[AM05] NbTi₃Si₂Ge₂ (No. 47) (remark: doubtful: the k-mesh, or the interpolation on it, may be too coarse): density of states within about 0.2 eV of the Fermi energy = 0.616 states/eV per atom
[DFT (LDA)] NbMo3S8 (Pmm2), +1.5% uniaxial strain along [001]: calculated energy gap = 0.00 eV
[PBE+D3(BJ)] ordered MoTe₀.₅S₁.₅ (No. 8): average volume per atom = 19.0 A^3/atom
[vdW-DF2] PtNiSi (F-43m), +3% biaxial strain in the (110) plane: density of states within about 0.2 eV of the Fermi energy = 0.451 states/eV per atom, ⟨v_F⟩ = 6.274 10⁵ m/s
[DFT-PBE] Ta3VSe10 (Cm): density of states within about 0.4 eV of the Fermi energy = 0.506 states/eV per atom
[MEAM (force field)] Fe₃CoNi₂ (No. 47), pressurized to 5 GPa: average volume per atom = 11.2 A^3/atom
[DFT-PBE] ordered GaTe₀.₅Se₀.₅, 2D slab, ε = +4.5% along the shortest lattice translation, zero transverse strain: nearest-neighbor distance averaged over all atoms = 2.545 angstrom, height difference Δz between the highest and lowest atoms = 4.839 angstrom, shortest center-to-vertex distance in the Te coordination polyhedron = 2.670 angstrom, first-shell Te bond distance (max.) = 2.692 angstrom
[PBE+D3(BJ)] LiSbO₂ (No. 156), pressurized to 4 GPa: lattice constant a = 3.794 angstrom, theoretical density = 4.814 g cm⁻³, nearest-neighbor distance averaged over all atoms = 2.099 angstrom, dilatation ΔV/V = -6.377 %